First-principles data

Compound & Symmetry & Case & Method & Remark & Result \\
\hline
Ir3Ag4Cu & P2/m & same cell size and shape as Co3Ag4Cu & MS1 & - & electronic DOS in a window of about ±0.2 eV centered on the Fermi energy 1.017 states/eV per atom \\
CuAl & R-3m & - & r²SCAN & - & electronic DOS in a window of about ±0.2 eV centered on the Fermi energy 0.306 states/eV per atom; average Fermi velocity 9.347 10⁵ m/s; total energy with respect to the Cmcm structure 62.91 meV per atom \\
NbFeAs & P-62m & - & HSE06 & not the ground state; doubtful: it relaxed to a cell whose proportions differ from the given one's by over 8% & electronic DOS in a window of about ±0.2 eV centered on the Fermi energy 0.311 states/eV per atom; spin polarization near the Fermi level 7.59 %; maximum atom-resolved spin moment 2.780 μ_B \\
IrPd3Ni & Cm & - & PBEsol & - & electronic DOS in a window of about ±0.2 eV centered on the Fermi energy 1.667 states/eV per atom; spin polarization near the Fermi level -1.17 %; maximum atom-resolved spin moment 0.419 μ_B \\
Ta5Nb3 & P4/mmm & under biaxial strain of +0.75% in the (001) plane & WC & - & electronic DOS in a window of about ±0.2 eV centered on the Fermi energy 1.494 states/eV per atom \\
Pd & Im-3m & - & PBEsol & - & electronic DOS in a window of about ±0.2 eV centered on the Fermi energy 1.249 states/eV per atom; average Fermi velocity 4.896 10⁵ m/s \\
Co2NiCu2Al5 & Cm & - & MS-B86bl & - & electronic DOS in a window of about ±0.2 eV centered on the Fermi energy 0.516 states/eV per atom \\
ScHfN & P-6m2 & - & OFR2 & - & electronic DOS in a window of about ±0.2 eV centered on the Fermi energy 0.372 states/eV per atom \\
CoPtSi & P4/nmm & ε_[001] = -2.25%, uniaxial & r²SCAN & - & electronic DOS in a window of about ±0.2 eV centered on the Fermi energy 0.639 states/eV per atom; strain-induced change in total energy 4.974 meV per atom; uniaxial normal stress (compression negative) -5.613 GPa \\
In2B2As3Sb & Fmm2 & at a pressure of 1 GPa & TPSS & - & electronic DOS in a window of about ±0.2 eV centered on the Fermi energy 0.071 states/eV per atom \\
MoPt3Co2 & P-6m2 & - & LAK & - & electronic DOS in a window of about ±0.2 eV centered on the Fermi energy 0.875 states/eV per atom; spin polarization near the Fermi level -39.23 %; maximum atom-resolved spin moment 2.207 μ_B \\
CaAu5Si2 & Immm & ε_[010] = +1%, uniaxial & rMS-RPBEl & - & electronic DOS in a window of about ±0.2 eV centered on the Fermi energy 0.310 states/eV per atom \\
Hf2ZrVN4 & Pmmm & at a pressure of 9 GPa & r²SCAN & - & electronic DOS in a window of about ±0.2 eV centered on the Fermi energy 0.282 states/eV per atom; spin polarization near the Fermi level 1.79 %; maximum atom-resolved spin moment 1.892 μ_B \\
W3In & P4/mmm & - & rev-vdW-DF2 & - & electronic DOS in a window of about ±0.2 eV centered on the Fermi energy 0.543 states/eV per atom \\
niobium subcarbide (Nb2C) & P-3m1 & under biaxial strain of -1% in the (11-20) plane & r²SCAN & - & electronic DOS in a window of about ±0.2 eV centered on the Fermi energy 0.345 states/eV per atom; average Fermi velocity 3.372 10⁵ m/s; strain-induced change in total energy 4.300 meV per atom; mean biaxial stress (tension positive) -4.888 GPa \\
ZrNi2Si2 & I4/mmm & under biaxial strain of +2% in the (001) plane & PBEsol & - & electronic DOS in a window of about ±0.2 eV centered on the Fermi energy 0.538 states/eV per atom; strain-induced change in total energy 7.572 meV per atom; mean biaxial stress (tension positive) 4.470 GPa \\
Mo6PtNi2 & P-3m1 & - & PBEsol+SOC & - & electronic DOS in a window of about ±0.2 eV centered on the Fermi energy 1.075 states/eV per atom \\
Hf3InO & Cmcm & - & PBEsol & - & electronic DOS in a window of about ±0.2 eV centered on the Fermi energy 0.464 states/eV per atom \\
Cu2Se3 & Immm & - & PBEsol & - & electronic DOS in a window of about ±0.2 eV centered on the Fermi energy 0.330 states/eV per atom \\
TaCo6Cu & P4/mmm & +3% uniaxial strain along [001] & rMS-RPBEl & - & electronic DOS in a window of about ±0.2 eV centered on the Fermi energy 0.626 states/eV per atom; spin polarization near the Fermi level -81.39 %; maximum atom-resolved spin moment 1.706 μ_B \\
Mn2TiS4 & Cm & under biaxial strain of +0.8% in the (001) plane & PBEsol & - & electronic DOS in a window of about ±0.2 eV centered on the Fermi energy 0.735 states/eV per atom; spin polarization near the Fermi level -19.24 %; maximum atom-resolved spin moment 1.707 μ_B; strain-induced change in total energy 1.086 meV per atom; mean biaxial stress (tension positive) 1.442 GPa \\
MnRhCoSi & F-43m & - & r²SCAN & - & electronic DOS in a window of about ±0.2 eV centered on the Fermi energy 0.239 states/eV per atom; average Fermi velocity 6.738 10⁵ m/s; spin polarization near the Fermi level 93.18 %; polycrystalline shear modulus in the Voigt-Reuss-Hill approximation 96.05 GPa; VRH Young's modulus 251.9 GPa; C11 311.5 GPa \\
Co3CuAl4 & Pmmm & - & r²SCAN & - & electronic DOS in a window of about ±0.2 eV centered on the Fermi energy 0.284 states/eV per atom; spin polarization near the Fermi level 11.80 %; maximum atom-resolved spin moment 0.946 μ_B \\
BaLa2Co & R-3m & - & r²SCAN & - & electronic DOS in a window of about ±0.2 eV centered on the Fermi energy 0.873 states/eV per atom; average Fermi velocity 3.277 10⁵ m/s; C11 35.12 GPa; C12 20.32 GPa; C13 9.64 GPa; C33 30.87 GPa \\